Computed values

Q: What does r2SCAN give for Li4MnO3 [R-3m]?
A: The D_calc is 3.14 g/cm^3, the energy above the lowest-energy combination of other phases is 26 meV atom⁻¹ and the cohesive energy E_c is 4.21 eV atom⁻¹.